DFT results

HfNi4As2 in P42/mnm / r2SCAN+rVV10 / current spin polarization (I_maj − I_min)/(I_maj + I_min): 0.0 % / √⟨v_F²⟩: 2.57 10⁵ m/s / lowest plasma frequency ω_p along any direction: 3.11 eV / resistivity scaling figure of merit ρ_0 × λ: 12.2 10⁻¹⁶ Ω m² / minimum ρλ over the transport axes: 9.3 10⁻¹⁶ Ω m² / product of bulk resistivity and mean free path along the least favourable axis: 14.5 10⁻¹⁶ Ω m²